Computed values

| compound | symmetry | case | method | remark | absolute Seebeck coefficient S(T = 900 K) at doping level N = 1e+18 cm⁻³ [μV K⁻¹] | absolute Seebeck coefficient S(T = 900 K) at doping level N = 1e+19 cm⁻³ [μV K⁻¹] | absolute Seebeck coefficient S(T = 900 K) at doping level N = 1e+20 cm⁻³ [μV K⁻¹] | absolute Seebeck coefficient S(T = 900 K) at doping level N = 1e+21 cm⁻³ [μV K⁻¹] |
|---|---|---|---|---|---|---|---|---|
| C8H4K2O4 | P21/c | holes | r2SCAN + spin-orbit coupling | The holes are so heavy that they may hop rather than move in bands, which the calculation assumes | 836 | 638 | 440 | 243 |
| chalcopyrite lithium indium telluride | - | n-type conduction | HSE06 + spin-orbit coupling | - | -612 | -418 | -253 | -131 |
| PtGeSe | Pca21 | holes | HSE06 + spin-orbit coupling | - | 492 | 499 | 309 | 135 |
| orthorhombic Ba$_{5}$Sb$_{4}$ | Cmce, orthorhombic | n-type conduction | r2SCAN + spin-orbit coupling | The undoped crystal's own electrons and holes change the coefficient by 10 μV/K or more up to 10¹⁹ per cm³ at 600 K and up to 10²⁰ at 900 K, and the second set's often at heavier doping and lower temperature too. Those values, of which some even have their sign reversed, hang on the gap, and on giving electrons and holes the same relaxation time. r2SCAN usually makes a gap too narrow. HSE06 gives these bands a gap of 0.69 eV | 57 | 2 | -288 | -170 |
| orthorhombic AuKS | Cmcm, orthorhombic | positive charge carriers (holes) | r2SCAN + spin-orbit coupling | - | 756 | 558 | 362 | 181 |
| Al2Ge2O7 | C2/c | holes | r2SCAN + spin-orbit coupling | The holes are so heavy that they may hop rather than move in bands, which the calculation assumes | 846 | 648 | 449 | 253 |
| rhombohedral VNa$_{3}$O$_{3}$S | R3c, rhombohedral | n-type conduction | HSE06 + spin-orbit coupling | The electrons are so heavy that they may hop rather than move in bands, which the calculation assumes | -859 | -661 | -462 | -262 |
| tetragonal Ti$_{2}$GeO$_{6}$ | P4$_{2}$/mnm, tetragonal | positive charge carriers (holes) | HSE06 + spin-orbit coupling | - | 706 | 508 | 311 | 133 |